[r²SCAN+rVV10] LiF(100), ligand transfer F* + SiBr(CH3)3 → Br* + SiF(CH3)3, which hands Br to a top Li atom (originally bonded to 5 F), 1.18 nm² cell: net Bader charge on the reacting Li atom at the saddle point = 0.91 e, net Bader charge on the reacting F atom at the saddle point = -0.92 e, net Bader charge on the reacting Si atom at the saddle point = 2.90 e, net Bader charge on the reacting Br atom at the saddle point = -0.73 e
[hybrid DFT (HSE06)] alpha-aluminum(III) oxide in R-3c, C_Al-Ca_Al, charge -1, spin 1/2, about C1 symmetry, nucleus: Al with 6 O at 1.83 to 1.97 Å, 2.7 Å from the atom with the most spin (remark: the isotropic part lacks core polarization): ²⁷Al Fermi contact coupling A_iso = 32.5 MHz, b(²⁷Al) = (A∥ − A_iso)/2 = 2.36 MHz
[rev-vdW-DF2] CHC* dissociating to C2* + H* on Al/Cu-terminated θ-CuAl2(101) (remark: the surface itself rearranges): C–H distance in the transition state, breaking bond = 1.72 angstrom, imaginary frequency of the transition state (magnitude, rigid slab) = 989 1/cm, net adsorbate charge at the transition state from Bader analysis = -2.68 e, change in forward activation energy on including zero-point energy = -0.14 eV
[r²SCAN+rVV10//rev-vdW-DF2] SiH3 on Mo3Si(110) with Si termination and an I precoverage of 6.7 per nm², A = 1.35 nm² (remark: the same calculation in rev-vdW-DF2 missed its lab check on clean surfaces): formation energy ΔEf with respect to gaseous SiH4 and H2 = 0.23 eV, shift in adsorption energy vs. the clean surface (positive if weaker) = 1.54 eV
[DFT (r2SCAN)] an extra Sb atom in hydrogenated amorphous silicon carbide (SiC:H) with 42% H, charge +1, mean over cells' lowest sites (remark: the glass is a bond-switching model): M_tot = 0.0 μ_B
[HSE06 ΔSCF] SiO2 on the polar planes of SiC (4H polytype), C atom (bonded to 3 Si at 1.79 Å; 2.2 Å from the defect's centre; 3.9 Å into the 4H-SiC from the interface at the Si face (0001) of 4H-SiC) at a Si vacancy with added 2 H (charge -2; 3.4 Å into the 4H-SiC from the interface at the Si face (0001) of 4H-SiC) in a stack (remark: atoms' shifts narrowly missed their lab check; one small model of the interface): EB(C 1s) − ⟨EB⟩(C 1s inside defect-free 4H-SiC) = -2.59 eV
[DFT (r2SCAN)] bixbyite diindium trioxide, Mo_In-O_i, charge-state-specific ground-state geometry (remark: the supercell may bias an open shell's anisotropy; not checked against measurements): minimum dE_f/dε over defect orientations for biaxial tensile strain in the (001) plane, charge state 0 = -26 meV/%, biaxial strain coefficient of the defect formation energy ((001) plane, tensile positive), highest value over all orientations, charge state 0 = -11 meV/%, dE_f/dε for uniaxial stress ∥ [110] (ε > 0 in tension, q = 0, min. over orientations) = -38 meV/%, rate of change of the formation energy with uniaxial-stress tensile strain along [110], q = 0, highest value over orientations = 31 meV/%
[r²SCAN with a full core hole] a-InGaZnO (In:Ga:Zn = 1:3:6), O atom (neighbours Ga at 1.86 Å (which has 4 O), Ga at 1.89 Å (4 O), In at 2.17 Å (7 O); 3.36 Å from the defect) at an O vacancy (charge +2; the missing O was bonded to 1 Ga and 2 Zn; nearest metals Zn at 2.3 Å, Zn at 2.4 Å, Zn at 2.9 Å, Ga at 3.0 Å and Ga at 3.1 Å), 1 eV broadening applied, energy calibrant: measured ZnO peak (remark: not checked against measurements; a learned potential made the glass; includes a lasting rearrangement of the glass): maximum cross-section σ_max of the 1st of 3 O K-edge absorption peaks = 1.44 Mb, O K-edge absorption cross section at the 2nd of 3 peaks = 0.93 Mb, O K-edge XAS peak height (absolute cross section, 3rd of 3 peaks) = 0.39 Mb
[HSE06-D3(BJ)//r²SCAN+rVV10] GaF3 (bulk) in R-3c, etch reaction GaF3(s) + 3 NH3(g) → Ga(NH2)3(g) + 3 HF(g) (remark: only r2SCAN+rVV10 has a lab check's verdict): total reaction energy per atom removed = 3.78 eV
[r²SCAN+rVV10] GaN(10-10), with one NH2 on each top Ga and one H on each top N, after adsorbing 1.0 HF per nm², 0.99 nm² cell: broken back-bond count per simulation cell = 0
[DD-r²SCAN] zinc-blende indium monophosphide in F-43m, Nb_In defect, charge-state-specific ground-state geometry: transition level ε(+/0) measured from the VBM = 0.62 eV, pressure coefficient of ε(+1/0) − EV = -6 meV/GPa, pressure coefficient of the (+1/0) transition level relative to the conduction band, as depth below the CBM = 93 meV/GPa
[TASK on r²SCAN+rVV10 geometries] substitutionally doped 2H-MoS2 (P63/mmc, Te on S, site fraction 6.25%, N_Te = 2.3×10²¹ cm⁻³), bulk layered compound, periodic impurities in the neutral charge state, lattice vectors from r2SCAN+rVV10 before doping, SOC off (remark: not checked against measurements): dopant scattering strength for electrons 0.02 eV from the band edge at scattering vector 1.14 Å⁻¹, as rms matrix element times cell volume = 13 eV Å³
[hybrid DFT (HSE06)] 4H-carborundum, Ga_Si-Mg_Si, 4H phase, net charge -1, total spin 1, silicon h site and silicon k site, approximate point group C1 (remark: such values missed their lab check; the ground state is unsure; not corrected for spin contamination; D's sign means little): spin-spin contribution to the zero-field splitting D = -1751 MHz, magnitude of the spin-spin contribution to the fine-structure parameter E = 505 MHz
[DFT (r2SCAN)] a-InGaZnO (In:Ga:Zn = 4:2:3), Ga atom (bonded to 4 O; 3.43 Å from the defect) at an O vacancy (charge +2; the missing O was bonded to 1 In, 1 Ga and 1 Zn; nearest metals In at 2.3 Å, Zn at 2.7 Å, Zn at 2.7 Å, Ga at 3.2 Å and Ga at 3.4 Å) (remark: not checked against measurements; a learned potential made the glass; includes a lasting rearrangement of the glass; without the cell's charged background, about 0.2 eV higher per unit of positive charge; with the core hole its sign may differ): initial-state chemical shift of the Ga 1s binding energy from its mean in the defect-free film = -0.15 eV, defect-induced initial-state shift in the Ga 1s binding energy of the same atom = -0.24 eV
[DFT-PBEsol] amorphous SiO2 with 4.1 OH per nm², band of the bend of OH bonded to Si (the lower in wavenumber of 2 such; 2 modes per cell) at the reacting site before the step O-H* + O-HfCl3* → (O)2HfCl2* + HCl (earlier: HfCl4 binds at O-H and loses Cl as HCl), 1.5 nm² cell (remark: not checked against measurements; one small patch, and a learned potential made the glass; rough, from few k-points): sum of the two in-plane components of the infrared intensity per cell = 590 km/mol
[DFT (r2SCAN)] β-Si3N4 in P63/m, Tc on Si's site, net spin 0 μB at charge -1 and 1 μB at charge -2 (remark: the carrier changes its orbital on the way; such barriers missed their lab check, and real ones can be far lower): electron capture barrier from Marcus theory (initial charge state -1) = 0.00 eV